Relaxed structures from a DFT study of randomly placed Mg atoms on Al sites in CuAl2 (I4/mcm); 6.2 per 100 lattice sites, or 9% of the Al sites

They can include metastable forms, forms that only their symmetry keeps from distorting, and reference structures, such as a clean host or a free molecule. Many lattices were held, and may come from another functional. Learned potentials proposed many of the starting structures, and made any amorphous part.

A periodic cell (127 Al, 70 Cu and 13 Mg atoms), relaxed in PBEsol with the lattice free:
210
Lattice="-12.0849 -5.9982 4.7585 -6.0864 12.0438 -4.8085 -3.0677 -9.0843 -12.1177" pbc="T T T"
Cu -9.146 3.003 -15.734
Al -8.014 -1.133 -14.522
Mg -10.067 0.857 -14.539
Cu -9.12 -3.059 -13.33
Cu -12.213 -0.075 -13.321
Cu -9.14 3.014 -13.312
Al -19.199 -2.07 -12.157
Al -13.147 -2.11 -12.154
Al -10.077 -0.979 -12.16
Al -4.032 -7.019 -12.113
Al -14.24 -5.098 -12.129
Al -7.979 -4.953 -12.11
Al -17.284 -3.981 -12.15
Al -11.179 -4.015 -12.131
Al -5.088 -3.992 -12.089
Al -7.004 -2.082 -12.088
Al -16.188 -0.984 -12.145
Al -14.238 0.903 -12.114
Al -8.172 0.949 -12.115
Al -11.22 2.033 -12.114
Cu -18.178 -6.038 -10.967
Cu -9.065 -9.119 -10.9
Cu -12.15 -6.077 -10.924
Cu -6.061 -6.061 -10.897
Cu -15.245 -3.002 -10.945
Cu -9.08 -3.023 -10.93
Cu -12.161 -0.031 -10.93
Cu -6.132 -0.013 -10.894
Cu -9.166 2.995 -10.913
Al -17.196 -8.08 -9.757
Al -19.198 -3.98 -9.768
Mg -13.061 -3.918 -9.76
Al -10.071 0.912 -9.753
Al -10.079 -11.127 -9.704
Al -7.026 -10.069 -9.716
Al -13.078 -10.012 -9.705
Al -11.155 -8.135 -9.689
Al -5.117 -8.127 -9.707
Al -14.179 -6.975 -9.725
Al -8.143 -7.014 -9.7
Al -16.13 -5.059 -9.749
Al -10.08 -5.093 -9.726
Al -4.02 -5.107 -9.682
Al -7.036 -3.991 -9.662
Al -17.28 -2.069 -9.731
Al -5.123 -2.09 -9.661
Al -11.017 -1.953 -9.742
Al -14.238 -0.986 -9.733
Al -8.143 -0.983 -9.707
Al -16.165 0.917 -9.726
Al -13.132 2.019 -9.722
Al -7.092 2.017 -9.718
Al -11.205 3.961 -9.718
Al -8.179 5.037 -9.699
Cu -18.207 -5.999 -8.559
Cu -12.152 -12.078 -8.535
Cu -15.124 -9.085 -8.549
Cu -9.084 -9.085 -8.507
Cu -12.1 -6.085 -8.51
Cu -6.092 -6.055 -8.497
Cu -15.238 -2.994 -8.522
Cu -9.11 -3.049 -8.513
Cu -12.179 -0.086 -8.524
Cu -18.225 -0.017 -8.53
Cu -6.091 -0.016 -8.492
Cu -15.236 2.957 -8.522
Cu -9.087 3.01 -8.509
Cu -6.148 6.013 -8.459
Al -14.19 -11.123 -7.329
Al -11.162 -10.03 -7.318
Al -13.091 -8.124 -7.322
Al -7.054 -8.101 -7.301
Al -10.076 -7.044 -7.303
Al -4.033 -6.997 -7.306
Mg -16.065 -6.942 -7.332
Al -8.172 -5.112 -7.313
Al -2.092 -5.098 -7.267
Al -14.059 -4.935 -7.318
Al -17.268 -3.971 -7.332
Al -11.178 -4.01 -7.312
Al -5.119 -3.99 -7.285
Al -19.187 -2.059 -7.347
Al -13.141 -2.101 -7.313
Al -7.038 -2.074 -7.318
Al -10.055 -0.952 -7.318
Al -4.034 -1.019 -7.289
Al -16.165 -0.946 -7.329
Al -14.224 0.927 -7.343
Al -8.139 0.957 -7.301
Al -17.261 2.01 -7.318
Mg -11.164 1.993 -7.326
Al -5.143 2.039 -7.275
Mg -13.203 4.027 -7.298
Al -7.074 3.962 -7.279
Al -10.123 5.05 -7.308
Al -8.168 6.949 -7.243
Al -7.051 9.969 -7.234
Cu -12.134 -12.07 -6.13
Cu -15.123 -9.081 -6.112
Cu -9.102 -9.081 -6.107
Cu -12.117 -6.101 -6.105
Cu -6.099 -6.028 -6.094
Cu -9.127 -3.057 -6.118
Cu -15.225 -2.979 -6.114
Cu -3.065 -3.036 -6.057
Cu -12.174 -0.101 -6.097
Cu -18.21 -0.022 -6.114
Cu -5.996 -0.021 -6.087
Cu -15.255 2.964 -6.083
Cu -9.093 3.034 -6.072
Cu -12.172 6.1 -6.051
Cu -6.126 6.015 -6.029
Cu -9.088 9.009 -6.03
Al -14.183 -13.006 -4.938
Al -13.098 -10.026 -4.92
Al -11.169 -8.131 -4.91
Al -14.184 -6.987 -4.89
Al -8.187 -6.973 -4.948
Al -16.123 -5.058 -4.924
Al -10.113 -5.092 -4.899
Al -3.996 -5.102 -4.913
Al -7.066 -3.955 -4.921
Mg -13.049 -3.932 -4.859
Al -17.282 -2.079 -4.944
Al -5.086 -2.05 -4.857
Al -10.999 -1.95 -4.874
Al -14.219 -0.99 -4.878
Mg -8.124 -0.925 -4.864
Al -16.16 0.932 -4.887
Al -13.246 1.898 -4.924
Al -19.167 2.041 -4.914
Al -17.247 3.952 -4.862
Al -2.073 -0.965 -4.836
Al -3.978 0.989 -4.843
Al -10.168 1.08 -4.814
Mg -6.979 2.088 -4.849
Mg -11.244 3.947 -4.821
Al -4.982 4.102 -4.773
Al -8.158 5.028 -4.82
Al -14.249 5.102 -4.825
Al -10.089 6.924 -4.789
Al -7.049 8.065 -4.837
Cu -15.142 -9.054 -3.711
Cu -12.122 -6.103 -3.679
Cu -6.078 -5.966 -3.703
Cu -9.133 -3.105 -3.667
Cu -15.206 -3.024 -3.689
Cu -3.003 -3.02 -3.654
Cu -12.105 -0.034 -3.668
Cu -15.194 3.034 -3.68
Cu -5.94 0.016 -3.627
Cu -9.109 3.01 -3.6
Cu -3.037 3.046 -3.592
Cu -6.088 6.033 -3.615
Cu -12.201 6.074 -3.621
Cu -9.148 8.984 -3.632
Al -13.087 -8.125 -2.488
Al -10.06 -7.031 -2.495
Al -14.215 -5.109 -2.47
Al -8.146 -5.084 -2.451
Al -4.874 -4.158 -2.451
Al -11.168 -4.01 -2.469
Al -13.086 -2.051 -2.468
Al -16.304 -1.086 -2.534
Al -10.001 -0.966 -2.464
Al -17.217 2.051 -2.465
Al -16.142 5.077 -2.463
Mg -6.927 -2.161 -2.437
Al -3.972 -0.991 -2.424
Mg -14.256 0.889 -2.444
Al -8.086 0.921 -2.413
Al -2.086 0.95 -2.381
Al -11.2 2.073 -2.403
Al -5.068 2.075 -2.4
Al -13.146 3.977 -2.429
Al -7.035 3.969 -2.419
Al -10.095 5.087 -2.399
Al -3.952 5.124 -2.407
Al -14.229 6.997 -2.418
Al -8.142 6.974 -2.406
Al -11.197 8.084 -2.42
Cu -12.095 -6.086 -1.283
Cu -15.168 -2.978 -1.284
Cu -12.054 -0.01 -1.253
Cu -9.111 -3.038 -1.244
Cu -5.986 -0.016 -1.21
Cu -9.125 3.029 -1.223
Cu -2.998 3.042 -1.197
Cu -15.193 3.059 -1.248
Cu -12.158 6.028 -1.222
Mg -13.015 -3.908 -0.068
Al -16.096 0.965 -0.081
Al -13.08 2.072 -0.057
Al -10.085 -5.05 -0.045
Al -7.048 -3.943 -0.012
Al -5.071 -2.077 -0.011
Al -10.974 -1.89 -0.022
Al -2.088 -0.952 -0.031
Al -14.138 -0.943 -0.039
Al -8.067 -0.941 -0.003
Al -10.002 0.977 -0.03
Al -3.985 0.983 0.01
Mg -6.945 2.112 -0.005
Al -17.211 3.998 -0.043
Cu -12.098 -6.045 1.152
Cu -9.066 -2.988 1.178
Cu -12.073 0.063 1.164
Al -11.132 -3.958 2.359
Al -13.029 -2.014 2.362
Cu -12.105 -6.005 3.554

A periodic cell (127 Al, 70 Cu and 13 Mg atoms), relaxed in PBEsol with the lattice free:
210
Lattice="-3.0151 -3.0932 -12.1085 -3.0025 -15.1563 2.342 -15.0073 3.0421 2.4175" pbc="T T T"
Cu -5.948 -6.097 -10.919
Cu -8.982 -3.086 -10.917
Cu -3.024 -3.097 -10.894
Al -8.084 -13.128 -9.762
Al -6.952 -16.165 -9.719
Al -9.998 -11.23 -9.721
Al -6.983 -10.093 -9.734
Al -5.066 -8.136 -9.702
Al -10.915 -8.041 -9.697
Mg -8.071 -7.038 -9.706
Al -3.945 -5.131 -9.688
Al -10.083 -5.005 -9.708
Al -13.101 -4.195 -9.718
Al -6.948 -4.062 -9.697
Mg -11.121 -2.125 -9.687
Al -5.068 -2.105 -9.696
Al -14.068 -1.007 -9.701
Cu -9.061 -15.24 -8.561
Cu -12.019 -12.233 -8.514
Cu -6.024 -12.12 -8.531
Cu -9.011 -9.194 -8.491
Cu -15.015 -9.09 -8.521
Cu -18.014 -6.083 -8.524
Cu -12.01 -6.104 -8.492
Cu -5.954 -6.08 -8.473
Cu -14.995 -3.073 -8.496
Cu -8.978 -3.08 -8.481
Cu -3.009 -3.091 -8.474
Al -11.103 -16.191 -7.36
Al -17.07 -4.016 -7.358
Al -18.967 -14.261 -7.35
Mg -6.932 -14.278 -7.326
Al -13.009 -14.243 -7.324
Al -9.977 -13.167 -7.334
Al -16.016 -13.114 -7.343
Al -20.073 -11.176 -7.322
Al -14.105 -11.193 -7.293
Al -8.068 -11.222 -7.287
Al -11.061 -10.142 -7.308
Al -5.083 -10.083 -7.276
Mg -17.155 -10.04 -7.321
Al -12.937 -8.177 -7.318
Al -19.148 -7.964 -7.308
Al -15.979 -7.073 -7.3
Al -9.916 -7.052 -7.265
Al -3.966 -7.077 -7.278
Al -14.071 -5.138 -7.267
Al -8.027 -5.111 -7.282
Al -11.064 -4 -7.27
Al -5.079 -4.007 -7.296
Al -12.967 -2.069 -7.262
Al -6.974 -2.087 -7.273
Al -15.97 -1.002 -7.286
Al -9.97 -0.976 -7.258
Al -6.952 -8.159 -7.248
Cu -9.091 -15.219 -6.136
Cu -15.067 -15.132 -6.121
Cu -18.054 -12.192 -6.109
Cu -12.041 -12.166 -6.114
Cu -5.999 -12.132 -6.101
Cu -15.016 -9.141 -6.1
Cu -9.03 -9.135 -6.092
Cu -18.03 -6.069 -6.107
Cu -11.945 -6.07 -6.108
Cu -6.002 -6.09 -6.066
Cu -15.012 -3.029 -6.098
Cu -9.008 -3.046 -6.082
Cu -3.028 -3.039 -6.079
Cu -12.018 -0.016 -6.05
Al -6.99 -16.161 -4.956
Al -17.074 -14.207 -4.906
Al -11.076 -14.199 -4.91
Al -5.091 -14.219 -4.902
Al -19.943 -13.292 -4.907
Al -14.085 -13.105 -4.908
Al -8.092 -13.103 -4.911
Al -15.991 -11.193 -4.884
Al -9.993 -11.187 -4.894
Al -3.969 -11.208 -4.906
Al -18.999 -10.097 -4.9
Al -12.994 -10.083 -4.897
Al -6.976 -10.094 -4.891
Al -17.063 -8.164 -4.893
Al -11.091 -8.16 -4.921
Al -5.055 -8.192 -4.901
Al -8.043 -7.085 -4.871
Mg -14.092 -7.016 -4.889
Al -9.929 -5.113 -4.893
Al -16.09 -4.992 -4.939
Al -4.06 -5.008 -4.892
Al -12.941 -4.034 -4.906
Al -6.959 -4.022 -4.89
Al -17.071 -2.107 -4.896
Al -11.052 -2.089 -4.865
Al -5.074 -2.053 -4.901
Al -14.042 -0.99 -4.852
Al -8.068 -0.973 -4.896
Al -15.962 0.922 -4.82
Cu -9.012 -15.165 -3.737
Cu -18.034 -12.155 -3.696
Cu -12.035 -12.132 -3.702
Cu -6.02 -12.147 -3.694
Cu -15.041 -9.151 -3.67
Cu -3.006 -9.208 -3.67
Cu -9.013 -9.138 -3.687
Cu -18.037 -6.136 -3.693
Cu -11.969 -6.061 -3.678
Cu -5.971 -6.132 -3.662
Cu -14.947 -3.053 -3.692
Cu -9.035 -3.038 -3.675
Cu -3.019 -3.042 -3.661
Cu -11.953 -0.056 -3.647
Al -12.949 -14.207 -2.553
Al -5.082 -16.139 -2.527
Al -6.977 -14.181 -2.511
Al -15.964 -13.105 -2.518
Al -9.969 -13.09 -2.534
Al -3.947 -13.113 -2.524
Al -14.058 -11.169 -2.484
Al -8.051 -11.175 -2.481
Al -17.082 -10.086 -2.499
Al -11.062 -10.101 -2.484
Al -5.054 -10.103 -2.474
Al -12.953 -8.157 -2.454
Al -6.969 -8.165 -2.456
Al -10.115 -7.23 -2.461
Al -15.974 -7.05 -2.472
Al -14.035 -5.109 -2.478
Al -11.037 -4.027 -2.457
Al -16.083 -1.142 -2.488
Al -4.069 -7.244 -2.441
Mg -8.103 -5.171 -2.441
Mg -2.072 -5.18 -2.412
Al -4.926 -4.175 -2.388
Mg -17.096 -4.017 -2.447
Al -12.927 -2.076 -2.45
Mg -6.906 -2.102 -2.433
Al -0.978 -2.096 -2.419
Al -9.917 -1.008 -2.43
Mg -3.908 -0.897 -2.438
Mg -14.094 0.907 -2.411
Cu -9.035 -15.097 -1.332
Cu -18.082 -12.134 -1.301
Cu -12.001 -12.14 -1.289
Cu -6.003 -12.12 -1.283
Cu -2.988 -9.164 -1.251
Cu -14.992 -9.078 -1.273
Cu -9.022 -9.143 -1.258
Cu -12.004 -6.089 -1.256
Cu -14.923 -3.081 -1.254
Cu -5.966 -6.142 -1.214
Cu -9.043 -3.036 -1.204
Cu -2.993 -3.041 -1.202
Cu -11.953 -0.054 -1.199
Cu -6.022 0.065 -1.204
Al -11.038 -14.19 -0.088
Al -13.889 -13.302 -0.085
Al -8.043 -13.095 -0.084
Mg -15.917 -11.241 -0.059
Al -12.99 -10.092 -0.065
Al -6.975 -10.092 -0.068
Al -14.036 -7.056 -0.052
Al -2.023 -7.067 -0.081
Al -12.927 -4.032 -0.051
Al -4.903 -14.005 -0.036
Al -9.966 -11.184 -0.05
Al -3.97 -11.145 -0.04
Al -17.03 -8.17 -0.047
Al -11.089 -8.175 -0.024
Al -5.066 -8.185 0.005
Al -8.062 -7.073 -0.047
Al -15.931 -5.132 -0.014
Al -9.953 -5.114 -0.025
Al -3.892 -5.141 0.01
Al -6.918 -3.998 -0.029
Al -11.066 -2.093 -0.019
Al -5.04 -2.049 0.016
Al -14.053 -1.004 -0.027
Al -2.038 -0.956 -0.003
Al -8.085 -0.931 -0.013
Al -9.959 0.99 0.043
Cu -12.014 -12.127 1.136
Cu -6.008 -12.1 1.147
Cu -8.993 -9.145 1.148
Cu -18.086 -12.126 1.157
Cu -14.983 -9.074 1.172
Cu -3.009 -9.082 1.163
Cu -12.024 -6.052 1.154
Cu -6.014 -6.101 1.173
Cu -14.937 -3.063 1.182
Cu -8.993 -3.039 1.185
Cu -12.025 0.006 1.193
Al -6.949 -14.174 2.33
Al -9.958 -13.053 2.322
Al -11.048 -10.049 2.348
Al -15.946 -13.09 2.362
Al -8.049 -11.152 2.354
Al -14.054 -11.135 2.358
Al -17.085 -10.038 2.379
Al -12.934 -8.104 2.371
Al -15.957 -7.022 2.362
Mg -9.895 -6.987 2.375
Al -14.043 -5.082 2.383
Al -11.031 -4.009 2.373
Al -12.929 -2.065 2.4
Al -15.906 -0.937 2.395
Al -14.023 1.004 2.421
Cu -12.035 -12.053 3.547
Cu -17.994 -12.125 3.564
Cu -15.056 -9.109 3.569

A periodic cell (127 Al, 70 Cu and 13 Mg atoms), relaxed in PBEsol with the lattice free:
210
Lattice="12.1208 -6.0753 -0.0152 -2.9993 -9.0206 12.0772 -2.9803 -9.0445 -12.0904" pbc="T T T"
Cu -2.927 -9.018 -10.871
Al 7.087 -14.154 -9.686
Al 2.123 -11.099 -9.694
Al -0.863 -9.958 -9.73
Al 4.028 -13.009 -9.648
Cu 3.085 -15.076 -8.488
Cu 0.085 -12.051 -8.497
Cu 6.103 -12.106 -8.486
Cu 3.09 -9.064 -8.475
Cu -2.961 -9.001 -8.48
Al 7.105 -16.074 -7.27
Al 5.162 -14.171 -7.285
Al -0.919 -14.112 -7.282
Al 8.155 -13.061 -7.285
Al 2.107 -13.025 -7.284
Al 4.047 -11.134 -7.276
Al -1.856 -10.945 -7.35
Al 7.067 -10.051 -7.298
Al 1.027 -10.004 -7.298
Al -0.905 -8.077 -7.28
Cu 6.136 -18.095 -6.059
Cu 3.081 -15.078 -6.095
Cu 9.139 -15.1 -6.084
Cu 0.059 -12.073 -6.079
Cu 6.096 -12.106 -6.079
Cu 3.102 -9.085 -6.07
Cu -0.005 -5.995 -6.071
Al 7.074 -20.205 -4.881
Al 8.191 -17.169 -4.856
Al 1.99 -17.01 -4.863
Al 5.146 -16.075 -4.89
Al -0.893 -16.049 -4.851
Al 7.065 -14.163 -4.905
Al 1.019 -14.128 -4.892
Al -2 -13.038 -4.853
Al 4.024 -13.047 -4.898
Al 2.107 -11.104 -4.881
Al 8.155 -11.136 -4.905
Al 5.152 -10.032 -4.897
Mg 0.913 -8.158 -4.859
Al 7.059 -8.111 -4.868
Al -2.039 -6.978 -4.877
Al 3.979 -6.995 -4.885
Al -0.943 -3.927 -4.902
Al -1.106 -10.187 -4.839
Cu 3.095 -15.099 -3.672
Cu 9.113 -15.111 -3.663
Cu 0.053 -12.085 -3.657
Cu 6.039 -12.123 -3.677
Cu 3.099 -9.091 -3.65
Cu 9.135 -9.023 -3.681
Cu 6.189 -18.118 -3.642
Cu -2.909 -15.074 -3.648
Cu -0.062 -5.961 -3.646
Al 1.989 -19.217 -2.455
Al 5.141 -14.187 -2.476
Al 11.19 -8.124 -2.458
Al 5.046 -20.059 -2.404
Mg 4.021 -17.203 -2.418
Al -1.974 -17.106 -2.419
Al 7.1 -16.074 -2.411
Mg -5.054 -15.997 -2.443
Al 1.036 -16.014 -2.399
Al -0.881 -14.102 -2.413
Al -4.078 -13.204 -2.403
Mg 2.185 -12.994 -2.443
Mg 8.209 -12.979 -2.444
Mg -2.098 -11.185 -2.371
Al 4.187 -10.961 -2.419
Al 10.215 -10.91 -2.445
Al 1.007 -10.026 -2.429
Mg 7.018 -9.991 -2.45
Al -0.958 -8.07 -2.416
Al 4.988 -7.962 -2.419
Al 8.125 -7.021 -2.446
Mg 2.096 -6.913 -2.429
Al 4.154 -4.912 -2.428
Al 0.975 -3.969 -2.422
Cu 3.096 -21.135 -1.221
Cu 0.082 -18.088 -1.229
Cu 6.16 -18.134 -1.189
Cu -2.909 -15.075 -1.202
Cu 3.088 -15.126 -1.193
Cu 0.043 -12.073 -1.191
Cu 6.048 -12.122 -1.206
Cu 9.113 -9.058 -1.221
Cu -2.983 -9.034 -1.181
Cu 3.074 -9.018 -1.196
Cu -0.041 -5.998 -1.196
Cu 6.072 -6.031 -1.213
Cu 3.021 -2.984 -1.217
Al 5.165 -22.107 -0.025
Al 7.098 -20.215 0.02
Al 1.04 -20.145 0.012
Al 4.065 -19.066 0.027
Al -1.959 -19.03 -0.024
Al 2.138 -17.164 0.003
Al 8.197 -17.185 0.025
Al -3.879 -17.126 0.008
Al 5.156 -16.091 0.041
Al -0.885 -16.037 -0.006
Al 7.07 -14.174 0.014
Al 1.035 -14.119 0.039
Al 4.173 -13.239 0.015
Al -1.992 -13.034 0.018
Mg 2.191 -11.166 0.034
Al 8.162 -11.162 0.015
Al -0.901 -10.008 0.044
Al 5.125 -10.006 0.038
Al 0.993 -8.075 0.035
Al 7.062 -8.09 -0.01
Al -2.038 -6.995 0.036
Al 3.964 -6.92 -0.007
Mg 10.01 -6.938 -0.005
Al 2.035 -5.034 0
Al 7.964 -4.938 0.013
Al 5.091 -3.953 0.02
Al -0.953 -3.929 0.037
Al 0.971 -2.036 0.007
Cu 3.121 -21.104 1.195
Cu 0.095 -18.084 1.187
Cu 6.136 -18.143 1.203
Cu -2.944 -15.059 1.2
Cu 3.08 -15.134 1.232
Cu 0.025 -12.081 1.233
Cu 6.074 -12.141 1.202
Cu 9.128 -9.088 1.199
Cu -2.983 -9.05 1.224
Cu 3.065 -9.008 1.223
Cu -0.003 -6.016 1.21
Cu 6.043 -6.022 1.198
Cu 3.031 -3.003 1.192
Al 5.18 -20.187 2.402
Al 2.14 -19.057 2.392
Al 4.075 -17.166 2.424
Al -1.95 -17.096 2.383
Al 7.08 -16.073 2.402
Al -4.996 -15.994 2.397
Al 1.025 -16.039 2.405
Al -0.897 -14.122 2.422
Al 8.126 -13.072 2.421
Al -3.927 -13.01 2.399
Al 2.114 -13.046 2.448
Al -2.01 -11.095 2.439
Al 4.045 -11.13 2.429
Al 10.044 -11.144 2.394
Al 0.988 -9.998 2.44
Mg 6.985 -9.99 2.418
Al -0.934 -8.091 2.41
Al 11.203 -8.118 2.411
Al 4.979 -7.949 2.407
Al 2.068 -6.989 2.423
Al 8.124 -7.023 2.398
Al 3.984 -5.063 2.396
Al 0.994 -3.98 2.409
Al 5.148 -14.198 2.453
Cu 6.137 -18.125 3.599
Cu 3.073 -15.106 3.63
Cu -2.96 -15.049 3.606
Cu 0.049 -12.065 3.63
Cu 6.07 -12.143 3.63
Cu 3.053 -9.061 3.631
Cu -2.987 -9.034 3.621
Cu 9.115 -9.039 3.611
Cu 0.034 -6.069 3.609
Al 7.077 -20.172 4.789
Al 2.145 -17.161 4.819
Al 8.179 -17.156 4.797
Al 5.13 -16.076 4.823
Al -0.91 -16.03 4.793
Al 7.07 -14.174 4.827
Al 1.008 -14.128 4.834
Al 4.013 -13.055 4.821
Al -2.02 -12.995 4.81
Al 8.199 -11.163 4.821
Al 2.095 -11.114 4.837
Al -0.926 -10.006 4.831
Al 5.116 -10.038 4.83
Al 0.997 -8.099 4.831
Al 7.036 -8.1 4.805
Al -2.003 -6.992 4.817
Al 3.968 -6.957 4.823
Mg -0.874 -3.914 4.829
Cu 6.114 -18.111 5.996
Cu 3.061 -15.102 6.031
Cu 0.031 -12.074 6.032
Cu 6.075 -12.145 6.016
Cu 3.054 -9.063 6.025
Cu -2.977 -9.027 6.016
Cu 0.04 -6.067 6.045
Al 7.09 -16.054 7.179
Al 5.129 -14.175 7.232
Al -0.956 -14.1 7.224
Al 8.129 -13.063 7.217
Al 2.097 -13.016 7.195
Al -2.013 -11.083 7.22
Al 4.023 -11.139 7.194
Al 1.008 -10.024 7.226
Mg 6.975 -9.991 7.207
Al -0.907 -8.12 7.212
Cu 3.074 -15.073 8.432
Cu 6.061 -12.154 8.447
Cu 0.025 -12.031 8.44
Cu -3.004 -9.061 8.422
Cu 3.026 -9.048 8.442
Al 7.087 -14.154 9.639
Al 4.003 -13.011 9.618
Al 2.089 -11.089 9.648
Al -0.943 -9.966 9.638
Cu -2.966 -9.043 10.867
